## TaNbPdNi (P4mm)
AM05 results
formation enthalpy: -0.3 eV/atom

## BaCaF2 (barium calcium fluoride) (R-3m)
PET-MAD-S 1.6 (machine-learned potential) results
formation enthalpy: -3.1 eV/atom

## InGaPBi (P3m1)
AM05 results
formation enthalpy: -0.1 eV/atom

## Ga2Al2N3P (Pmm2)
DFT-PBEsol results
formation enthalpy: -0.7 eV/atom

## AlGa4N5 (aluminum gallium nitride) (I4/m)
PET-OMAD-S+D3(BJ) (machine-learned potential) results
formation enthalpy: -0.5 eV/atom

## Cd4HgSe5 (cadmium mercury selenide) (I-4m2)
r2SCAN+rVV10 results
remark: doubtful: it includes the strain energy of another functional's geometry
formation enthalpy: -0.6 eV/atom

## intermetallic TiNb2Al9 (P-3m1)
PET-OMAD-S (machine-learned potential) results
formation enthalpy: -0.3 eV/atom

## TaZr2Se6 (tantalum zirconium selenide) (P-3m1)
rVV10 results
formation enthalpy: -1.1 eV/atom

## Cu2AlGaCl8 (copper aluminum gallium chloride) (C2)
SOGGA results
formation enthalpy: -1.0 eV/atom

## Na2Ga2OSe3 (C2)
DFT-PBEsol results
formation enthalpy: -1.1 eV/atom

## MgCdS2 (Pc)
PET-OMat-S+D3(BJ) (machine-learned potential) results
formation enthalpy: -1.0 eV/atom

## ZrTi2N (Cmmm)
DFT (LDA) results
formation enthalpy: -1.2 eV/atom

## SrMgC4 (strontium magnesium carbide) (Cmmm)
RPA@r2SCAN results
formation enthalpy: 0.0 eV/atom

## SrTi2N3 (strontium titanium nitride) (Immm)
TM results
formation enthalpy: -1.5 eV/atom

## LaAu3Cu2 (P6/mmm)
r2SCAN+rVV10 results
formation enthalpy: -0.4 eV/atom

## Ba2InAuAs2 (barium indium gold arsenide) (P-6m2)
DFT (r2SCAN) results
formation enthalpy: -0.9 eV/atom

## Y4Ga2N (yttrium gallium nitride) (I4/mmm)
DFT (LDA) results
formation enthalpy: -1.0 eV/atom

## LiYS2 (lithium yttrium sulfide) (R-3m)
RPA@r2SCAN results
remark: doubtful: it includes the strain energy of another functional's geometry
formation enthalpy: -2.2 eV/atom

## PtCo3 (Pm-3m)
DFT (r2SCAN) results
formation enthalpy: -0.1 eV/atom

## Ca2LuS3 (calcium lutetium sulfide) (P-3m1)
hybrid DFT (HSE06) results
formation enthalpy: -2.2 eV/atom

## Pd2Si (palladium silicide) (P-62m)
r2SCAN+rVV10 results
formation enthalpy: -0.7 eV/atom
experiment: formation enthalpy -240.2 kJ/mol

## AgScGeO4 (I-4)
MS1 results
formation enthalpy: -2.0 eV/atom

## TaNiGa (P-6m2)
hybrid DFT (HSE06) results
remark: doubtful: it includes the strain energy of another functional's geometry
formation enthalpy: -0.3 eV/atom

## FrBiF6 (francium bismuth fluoride) (R-3)
hybrid DFT (HSE06) results
formation enthalpy: -2.3 eV/atom

## YCu5 (F-43m)
DFT-PBEsol results
formation enthalpy: -0.2 eV/atom

## Ca3Zn5O8 (calcium zinc oxide) (P3m1)
DFT-PBEsol results
formation enthalpy: -1.9 eV/atom

## NaAsS2 (Pm)
DFT-PBEsol results
formation enthalpy: -0.6 eV/atom

## Pt2NiGe (platinum nickel germanide) (Fmmm)
DFT (r2SCAN) results
formation enthalpy: -0.3 eV/atom

## TiSiC2 (P63mc)
LAK results
remark: doubtful: it includes the strain energy of another functional's geometry
formation enthalpy: -0.2 eV/atom

## BaMoAsO6 (P312)
DFT-PBEsol results
remark: doubtful
formation enthalpy: -2.1 eV/atom

## intermetallic CoNi2Ag (R-3m)
PET-OMat-S (machine-learned potential) results
formation enthalpy: 0.2 eV/atom

## intermetallic Mg3Pd6Ag2Au (C2/m)
r2SCAN+D3(BJ) results
formation enthalpy: -0.5 eV/atom